Calculated properties

ScInO3 in R3c by LAK (remark: doubtful: it includes the strain energy of another functional's geometry) => ΔEf -2.92 eV atom⁻¹
Mg₂Ag₃In₃ in P6̄m2 by PBE => ΔEf -0.08 eV atom⁻¹